When RbTlIn$_{2}$Se$_{4}$ in I422 is calculated with HSE06 hybrid DFT, the computed minimum direct band gap is 3.04 eV.
When BaPd in Cmcm is calculated with the RPA on formation and cohesion (on r2SCAN's orbitals), the RPA-calculated E$_{form}$ is -0.58 eV/atom and the cohesive energy in the random-phase approximation is 3.26 eV/atom.